Calculated properties

crystal; symmetry; case; functional; remark; result
lithium fluoride; Fm-3m, #225; [111] tensile deformation with full transverse and shear relaxation; r2SCAN; past the first instability in r2SCAN; "lowest phonon frequency (over a small supercell's wavevectors without the translations, negative if imaginary, at 17.5% tensile strain) 1.08 THz; lowest phonon frequency (over a small supercell's wavevectors without the translations, negative if imaginary, at 20% tensile strain) -2.49 THz; lowest phonon frequency (over a small supercell's wavevectors without the translations, negative if imaginary, at 22.5% tensile strain) -4.53 THz; lowest phonon frequency (over a small supercell's wavevectors without the translations, negative if imaginary, at 25% tensile strain) -5.47 THz; lowest phonon frequency (over a small supercell's wavevectors without the translations, negative if imaginary, at 40% tensile strain) -9.92 THz"
titanium disilicide; Cmcm, #63; C49 structure with a < c < b, stretched along [001] under uniaxial stress; r2SCAN; past the first instability in r2SCAN; "lowest phonon frequency (over a small supercell's wavevectors without the translations, negative if imaginary, at 15% tensile strain) -0.58 THz; lowest phonon frequency (over a small supercell's wavevectors without the translations, negative if imaginary, at 17.5% tensile strain) -3.08 THz"
scandium trialuminide; Pm-3m, #221; L1_2 structure, at 2 GPa hydrostatic tension, shear on (111) along [11-2], other stresses relaxed, stress and strain measured from the hydrostatically stretched state; r2SCAN; -; lowest phonon frequency (over a small supercell's wavevectors without the translations, negative if imaginary, at 17.5% shear strain) 1.34 THz